DFT results

Formula	System	Functional	Remark	Hole Fermi energy (Ev − EF) with the acceptors replaced by host atoms and their holes compensated by jellium [eV]
heavily boron-doped Si3Ge (P-4m2) with 12.5% germanium-site substitution (1.5×10²¹ cm⁻³)	periodically doped ordered alloy, neutral impurities, r2SCAN cell parameters from before doping, excluding SOC	TASK on r²SCAN geometries	not checked against measurements	0.478